DFT results

RPBE//rev-vdW-DF2 run on reaction N2H4* → 2 NH2* on Ru(0001) precovered with 2.0 tmm per nm², 1.02 nm² cell, tmm: trimethylenemethane (remark: any barrier to entering the layer is left out) finished: ETS − E(gas-phase reactant) = 0.02 eV
RPBE//rev-vdW-DF2 run on bond-breaking step NH3* → NH2* + hydrogen adatom on molybdenum (321) with a preadsorbed NH density of 14.4 nm⁻², lateral cell area: 1.11 nm² (remark: the search may have missed a lower arrangement of the layer; any barrier to entering the layer is left out) finished: ETS − E(gas-phase reactant) = 0.47 eV
r2SCAN+rVV10//rev-vdW-DF2 run on IrH(CO)4* → IrH(CO)3* + CO* on NH-precovered Ir(111) (5.8 NH/nm²), lateral cell area: 1.03 nm² (remark: the same calculation in rev-vdW-DF2 missed its lab check on clean surfaces' barriers; the layer rearranges into a higher form than its reference, and a lower one may exist; an earlier saddle may be higher) finished: ETS − E(gas-phase reactant) = -3.17 eV
rev-vdW-DF2 run on reaction Al(C2H5)3* → Al(C2H5)2* + C2H5* on Al/Sc-terminated Al3Sc(111) precovered with 6.9 Cl per nm², lateral cell area: 1.16 nm² (remark: this method missed its lab check on clean surfaces' barriers; the layer rearranges into a higher form than its reference, and a lower one may exist; any barrier to entering the layer is left out) finished: ETS − E(gas-phase reactant) = -0.40 eV
optB88-vdW//rev-vdW-DF2 run on SiHCl3* dissociation to SiCl3* + H* over Si-precovered, Si-terminated tetragonal WSi2(112) (14.5 adatoms/nm²), lateral cell area: 1.24 nm² (remark: the same calculation in rev-vdW-DF2 missed its lab check on clean surfaces' barriers; the search may have missed a lower arrangement of the layer) finished: ETS − E(gas-phase reactant) = -0.06 eV, transition-state destabilisation relative to the clean surface, both energies referenced to the gas (positive = less stable) = -0.07 eV
optB88-vdW//rev-vdW-DF2 run on surface reaction N2H4(ads) → 2 NH2(ads) on Rh(211) with CH2CHCH2 preadsorbed at a coverage of 2.8 nm⁻², lateral cell area: 1.07 nm² (remark: the same calculation in rev-vdW-DF2 missed its lab check on clean surfaces' barriers; any barrier to entering the layer is left out) finished: ETS − E(gas-phase reactant) = -0.88 eV
rev-vdW-DF2 run on the reaction Al(CH3CH(CH2)CH3)3* → Al(CH3CH(CH2)CH3)2* + CH3CH(CH2)CH3* on Al/Ni-terminated NiAl(110) precovered with 1.8 CH3CH(CH2)CH3 per nm², 1.64 nm² cell (remark: this method missed its lab check on clean surfaces' barriers) finished: ETS − E(gas-phase reactant) = -1.25 eV
RPBE//rev-vdW-DF2 run on C2H6(a) → 2 CH3(a) over Pt(111) finished: ETS − E(gas-phase reactant) = 2.86 eV
rev-vdW-DF2 run on the reaction SiHCl3* → SiHCl2* + Cl* on Si-terminated tetragonal MoSi2(112) precovered with 12.1 O per nm², 1.24 nm² cell (remark: this method missed its lab check on clean surfaces' barriers; the layer has a lower arrangement that the search missed; the surface itself rearranges; may include a further rebuilding of the surface; the barrier may be too low, as DFT didn't follow the whole path) finished: ETS − E(gas-phase reactant) = 0.77 eV
RPBE//rev-vdW-DF2 run on SiH3N(CH3)2* dissociation to SiH2N(CH3)2* + H* on the (111) face of Si-terminated CoSi2 carrying 1.8 PF3 per nm², lateral cell area: 1.12 nm² (remark: any barrier to entering the layer is left out) finished: ETS − E(gas-phase reactant) = 0.79 eV
optB88-vdW//rev-vdW-DF2 run on Si2H6* dissociation into SiH3SiH2* and H* on Si-terminated TaSi2(10-12) with 6.5 preadsorbed I atoms per nm², lateral cell area: 1.53 nm² (remark: the same calculation in rev-vdW-DF2 missed its lab check on clean surfaces' barriers; the surface itself rearranges; the layer rearranges into a higher form than its reference, and a lower one may exist; the search may have missed a lower arrangement of the layer; any barrier to entering the layer is left out) finished: ETS − E(gas-phase reactant) = 0.96 eV
optB88-vdW//rev-vdW-DF2 run on reaction Cu(P(CH3)3)(acac)* → Cu(P(CH3)3)* + acac* on Al-terminated θ-CuAl2(001) precovered with 5.5 CH3 per nm², 1.83 nm² cell, acac: acetylacetonate (remark: the same calculation in rev-vdW-DF2 missed its lab check on clean surfaces' barriers; the surface itself rearranges; the layer rearranges into a higher form than its reference, and a lower one may exist; only an estimate, as no saddle converged) finished: ETS − E(gas-phase reactant) = -3.12 eV
optB88-vdW//rev-vdW-DF2 run on reaction Ni(acac)2* → Ni(CH3C(O)CHC(CH2)O)(acac)* + H* on Ni/Si-terminated NiSi(111) precovered with 2.6 N(CH3)2 per nm², 1.54 nm² cell, acac: acetylacetonate (remark: the same calculation in rev-vdW-DF2 missed its lab check on clean surfaces' barriers; a lower path, on which other bonds change too, may exist; only an estimate, as no saddle converged) finished: ETS − E(gas-phase reactant) = 0.38 eV